Calculated properties

Zr2Pt2GaSb [I-42d, tetragonal] by r²SCAN -> rms thermal displacement of Sb atoms parallel to c at 298 K 0.067 Å, √⟨u_⊥c²⟩ of Sb at 298 K 0.065 Å